{"compound": "Cs3LuBr6", "space_group": "P21/c", "method": "hybrid DFT (HSE06)", "computed E_g [eV]": 5.74}
{"compound": "trigonal Al3RhNi2", "space_group": "P-3m1, trigonal", "method": "DFT (r2SCAN)", "computed E_g [eV]": 0.00}
{"compound": "CsAu2As", "space_group": "Imma", "method": "hybrid DFT (HSE06)", "computed E_g [eV]": 1.87}
{"compound": "tetragonal AlFe8Mn3S16", "space_group": "P-4m2, tetragonal", "method": "DFT (r2SCAN)", "computed E_g [eV]": 0.00}
{"compound": "CNSeI", "space_group": "Cmc21", "method": "r2SCAN+D4", "computed E_g [eV]": 1.95}
{"compound": "tetragonal BaIClF", "space_group": "I4/mmm, tetragonal", "method": "hybrid DFT (HSE06)", "computed E_g [eV]": 2.25}
{"compound": "YAgSn2Se4", "space_group": "Cmmm", "method": "DFT (r2SCAN)", "computed E_g [eV]": 0.00}
{"compound": "tetragonal PdLi2F6", "space_group": "P42/mnm, tetragonal", "method": "r2SCAN+rVV10", "computed E_g [eV]": 2.50}
{"compound": "Ti2TaAlC2", "space_group": "P63/mmc", "method": "DFT (r2SCAN)", "computed E_g [eV]": 0.00}
{"compound": "type-a CuKF3", "method": "hybrid DFT (HSE06)", "computed E_g [eV]": 4.57}
{"compound": "cubic MgCa7", "space_group": "Im-3m, cubic", "method": "DFT (r2SCAN)", "computed E_g [eV]": 0.00}
{"compound": "tetragonal GaSbO4", "space_group": "I41md, tetragonal", "method": "r2SCANh", "computed E_g [eV]": 2.79}